Calculated properties

Calculations on interstitial S in zircon-type HfSiO₄ (ground-state configuration along the migration path) with r2SCAN (remark: not checked against measurements) yield a defect relaxation volume in charge state +2 at E_F = E_VBM of 11.7 Å³ and a relaxation volume for q = +2, E_F at the CBM of 19.6 Å³.
With r2SCAN+rVV10, we obtain for a one-layer CuAlP₂S₆ sheet adopting the CuInP₂S₆ structure (relaxed from a polar start, dipole pointing up) (remark: not checked against measurements; another form is lower than the polar one) a thickness from atomic positions (z_max − z_min) of 3.21 Å, an out-of-plane 2D polarization (positive upward) of 5.67 pC/m and a change in electrostatic potential from the vacuum below to the vacuum above of 0.640 V.
Calculations on 4-hydroxypent-3-en-2-one (acetylacetone enol) adsorbed on the bare GaP (110) facet (non-dissociative adsorption, θ = 0.80 nm⁻²) with r2SCAN+rVV10 yield a net Bader charge of the adsorbate of 0.01 e and a vacuum level shift upon adsorption of -1.29 eV.
Calculations on a surface Sn atom (bonded to 5 O, and to O of the adsorbate; 1.9 Å below the adsorbate-free surface's top heavy atom) beside the adsorbed product of the step OH* + AcOH → OAc* + H2O on rutile SnO₂(110) hydroxylated to 4.7 terminal OH and 4.7 bridging OH per nm² (θ = 0.78 nm⁻²) with PBEsol ΔSCF on r2SCAN+rVV10 geometries (remark: its lab check passed, but had no case like this; the product may have lower forms) yield a ΔE_B(Sn 3d5/2) relative to the substrate line of 0.23 eV.
With r2SCAN, we obtain for a Ga atom (neighbours O at 1.80, 1.83, 1.84 and 1.88 Å; nearest metal Ga at 3.05 Å) in amorphous gallium zinc oxide with an atomic Ga:Zn ratio of 1:2 (pristine structure from quench run 3) (remark: not checked against measurements; a learned potential made the glass) an initial-state Ga 1s core-level shift (CLS) from the mean Ga binding energy in the defect-free film of 0.29 eV.
Calculations on the reaction Rh(EtCp)(CO)2* + O* → Rh(CO)2* + cyclo[C(CH2CH3)(O)CHCHCHCH]* on Rh(111) precovered with 7.6 O per nm² (1.57 nm² of surface per periodic cell) with r2SCAN+rVV10//rev-vdW-DF2 (remark: the same calculation in rev-vdW-DF2 missed its lab check on clean surfaces' barriers; the layer rearranges into a higher form than its reference, and a lower one may exist; the layer has a lower arrangement that the search missed; the barrier may be too high, as the path starts above the reactants' lowest state; the search may have missed a lower arrangement of the layer; the path may rise further; the barrier may be too low, as DFT didn't follow the whole path; a lower path may have been missed; only an estimate, as no saddle converged; the slab's lower magnetic state isn't used) yield an E_act vs. separately adsorbed reactants of 3.13 eV.
Calculations on gaseous SiMe2(OEt) (name: ethoxodimethylsilicon) with binary-encounter-Bethe (BEB) theory on G0W0 levels//ωB97X-D3(BJ) (remark: not checked against measurements) yield a Maxwellian electron-impact ionization rate coefficient at T_e = 2 eV of 6e-16 m³/s, a Maxwellian electron-impact ionization rate coefficient at T_e = 3 eV of 4e-15 m³/s, a Maxwellian electron-impact ionization rate coefficient at T_e = 5 eV of 2.4e-14 m³/s and a Maxwellian electron-impact ionization rate coefficient at T_e = 10 eV of 1.2e-13 m³/s.
With HSE06 on r2SCAN geometries, we obtain for an O atom (bonded to 3 In and 1 Zn; 2.43 Å from the defect) at interstitial H (charge -1; as a hydroxyl; nearest metals In at 2.3 Å, Zn at 2.4 Å, In at 2.5 Å, In at 2.7 Å and In at 2.9 Å) in amorphous indium gallium zinc oxide with an atomic ratio of In:Ga:Zn = 10:1:1 (remark: such values missed their lab check; a learned potential made the glass; it may ionize in a larger cell; metals trap two of the electrons, and in HSE06 such forms are almost never as stable as charge +1; includes a lasting rearrangement of the glass) a C_Q(¹⁷O) of 3.24 MHz.
Calculations on an O atom (bonded to 3 Al at 1.75 to 1.82 Å; 3.4 Å from the defect's centre; 2.1 Å into the amorphous Al2O3 from the interface) at interstitial H (charge +1; 0.3 Å into the amorphous Al2O3 from the interface) in a stack of Al₂O₃ on In₀.₅Ga₀.₅As(001) (As-term.) with r2SCAN ΔSCF on HSE06 geometries (remark: atoms' shifts narrowly missed their lab check; one small model of the interface; the alloy is an ordered stand-in; includes a wider rearrangement of the stack) yield an O 1s BE shift vs. the same atom without the defect of 0.77 eV.
With HSE06 ΔSCF on r2SCAN+rVV10 geometries, we obtain for a surface As atom (bonded to 2 Ga and In, and to O of the adsorbate; 0.5 Å below the adsorbate-free surface's top heavy atom) beside reacted H2O2 (split into OH (on As) and OH (on Ga)) on clean (110) surface of In₀.₅Ga₀.₅As (θ = 0.69 nm⁻²) (remark: its lab check passed, but had no case like this; the alloy is an ordered stand-in; other products may be lower) a ΔE_B(As 3d5/2) relative to the substrate line of 1.23 eV.
Calculations on a Ga atom (bonded to 4 O; 3.85 Å from the defect) at an O vacancy holding one H (charge -1; as H on metal; the missing O was bonded to 1 Ga and 3 Zn; nearest metals Zn at 1.6 Å, Zn at 2.2 Å, Zn at 2.2 Å, Ga at 2.3 Å and Zn at 3.3 Å) in amorphous gallium zinc oxide with an atomic Ga:Zn ratio of 1:5 with LAK on r2SCAN geometries (remark: such values missed their lab check; a learned potential made the glass; it may ionize in a larger cell; metals trap two of the electrons, and in HSE06 such forms are almost never as stable as charge +1) yield a ⁷¹Ga quadrupole coupling constant (C_Q) of -7.9 MHz.
With PBE0-D3(BJ)/SMD//B3LYP-D4, we obtain for Ti-O bond breaking by OH⁻(aq) in TiO₂ modeled as a TiF₃-OTi(OH)₃ cluster (reactants plus 3 explicit H2O, etchant conc. 1 M, hydrolysis route) (remark: this method missed its lab check; no saddle was found, so a constrained structure stands in for it; includes the metal's uptake of water; the metal may hold too few waters; forms with a further bridge, which can be much lower, were left out) an activation free energy ΔG‡ for breaking the Ti-O bond at 25 °C (referenced to infinitely separated reactants) of -46.4 kJ mol⁻¹.
With PBE0-D3(BJ)//ωB97X-D3(BJ), we obtain for the gas-phase dissociative ionization e⁻ + Cu(acac)(PMe3) → Cu(acac) + PMe3⁺ + 2 e⁻ (acac: acetylacetonato) (remark: not checked against measurements) a thermochemical onset at 0 K of 9.45 eV.
With r2SCAN+rVV10//rev-vdW-DF2, we obtain for the reaction 2 Ni(PF3)4(g) + 3 Al(C2H5)3(g) → Ni2Al3(s) + 8 PF3(g) + 9 C2H4(g) + 9/2 H2(g) (remark: this method missed its lab check, putting depositions too far uphill) a ΔE_el for the reaction of 11.05 eV, a Gibbs free energy of reaction at 200 °C and 1 bar partial pressure of each gas of -1.62 eV, a Gibbs free energy of reaction at 300 °C and 1 bar partial pressure of each gas of -3.89 eV and a Gibbs free energy of reaction at 400 °C and 1 bar partial pressure of each gas of -6.13 eV.
With HSE06, we obtain for a substitutional S impurity at the O site complexed with a substitutional S impurity at the O site in monoclinic HfO₂ (charge +1, spin 1/2, on the O site with 3 Hf at a mean 2.08 Å and the O site with 3 Hf at a mean 2.08 Å, about C1 symmetry, nucleus: S with 4 Hf at 2.40 to 3.08 Å and 1 S at 2.54 Å, part of the defect, 2.54 Å from the atom with the most spin) (remark: this charge is never the stable one) a quadrupole coupling constant (QCC) eQV_zz/h for sulfur-33 of -18.2 MHz, a quadrupole asymmetry parameter of 0.41, a spin-up minus spin-down electron count in the atom's Voronoi cell of 0.290 electrons, a s-orbital spin population in the atom's PAW sphere of 0.020 electrons, a PAW-sphere p spin population of the atom of 0.173 electrons and a d-orbital spin population in the atom's PAW sphere of 0.011 electrons.
Calculations on the reaction Al(iPr-amd)Cl2* → AlCl2* + iPr-amd* on Al/Cu-terminated θ-CuAl2(101) (iPr-amd: N,N'-diisopropylacetamidinate) with rev-vdW-DF2 (remark: this method missed its lab check) yield an E_a from the adsorbed reactant of 1.06 eV and a transition-state energy referenced to the vapor-phase reactant of -0.07 eV.
Calculations on interfacial Mg at coincident Ru(0001)/w-AlN(0001̄) (N-terminated) (most stable site, solute coverage 1 atom per 0.76 nm², 4:3 coincidence cell, 30° rotation, AlN strained 0.5% and 0.5%) with r2SCAN (remark: an idealized interface, with no sites tried inside the AlN) yield a shortest Mg-N distance from the solute of 2.33 Å, a shortest Mg-Ru distance from the solute of 2.64 Å, a shortest Mg-Al distance from the solute of 2.80 Å, a Bader charge of the Mg solute of 1.65 e and a Voronoi volume V_V of solute Mg of 13.5 Å³.
Calculations on the etch step *Al + *OH + HCl(g) + H2O(g) → *Al-Cl + H2O(g) + H2O(g) (HCl turning OH into H2O, with H2O as the proton's relay) on hydroxylated α-Al2O3(1-102), with 4.1 terminal OH and 4.1 bridging OH per nm² (1.22 nm² cell) with r2SCAN+rVV10 (remark: not checked against measurements; a better way to the gas may need less; no saddle was found; the barrier from the intact adsorbed state is unknown; the path is probably at a poor site) yield an effective barrier (largest energy rise from an earlier to a later state along the pathway, including desorption) of 2.32 eV.
Calculations on N_O near the a-Al₂O₃/a-InGaZnO₄ interface (within non-crystalline InGaZnO₄, 2.5 Å from interface no. 1) with TASK (remark: one site in one model; a metastable level in HSE06; includes a wider rearrangement of the stack; the same calculation in HSE06 missed its lab check) yield a (+5/+4) charge transition level above the a-InGaZnO₄ VBM of 1.37 eV.
Calculations on tetragonal (P42/nmc) Hf0.5Zr0.5O2 with Y on 6.25% of the cation sites and Cl on 3.12% of the anion sites (stress-free, one quasi-random Hf15Zr15Y2O62Cl2 cell) with r2SCAN+rVV10 (remark: the tetragonal cell is distorted, and is tetragonal only on average) yield a density ρ of 7.925 g cm⁻³ and an effective polar-mode frequency of 193 cm^-1.
With one-shot HSE06 on r2SCAN+rVV10 orbitals and geometries, we obtain for a t-Hf₀.₅Zr₀.₅O₂ (100) slab in vacuum (P42/nmc, 8 cation layers) (hkl referred to a 3.6×3.6×5.2 Å cell, Hf/Zr alternating planes, each face with 1 × (2 N for 3 O) per 37 Å²) (remark: not checked against measurements; it may have no barrier to the lower form; only metastable; the k-mesh can miss a band edge) a bulk-referenced EA on the higher-vacuum-level side of the slab of 1.14 eV and an electron affinity χ of the lower-E_vac face, referenced to the bulk conduction band minimum of 0.92 eV.
Calculations on a Ga atom (bonded to 5 O at 1.87 to 2.02 Å) in amorphous indium gallium zinc oxide with an atomic ratio of In:Ga:Zn = 1:4:1 (pristine structure from quench run 6) with HSE06 on r2SCAN geometries (remark: such values missed their lab check; a learned potential made the glass) yield a ⁷¹Ga quadrupole coupling constant (C_Q) of -14.8 MHz.
Calculations on the band of the antisymmetric C-H stretch of CH3 bonded to Si (2 modes per cell) at the reacting site after the step SiH3CH3(g) → SiH2CH3* + H* (at two bonded surface atoms (bare Si and bare Si)) on otherwise H-covered Si(110) (1.3 nm² cell) with rev-vdW-DF2 (remark: not checked against measurements; the product may have lower forms) yield an IR intensity per cell with the field normal to the surface of 2.5 km/mol.
With LDA on PBEsol geometries, we obtain for randomly located silicon vacancy defects (V_Si) in Co₂Si (#62) (defect site fraction 3.1/100 overall, 9% on Si sites, spin-polarized with FM initial guess) (remark: any ferromagnetism of this host is weak, and may not be real) a mean absolute local magnetic moment of 0.14 Bohr magnetons and a max. abs. site magnetic moment of 1.16 Bohr magnetons.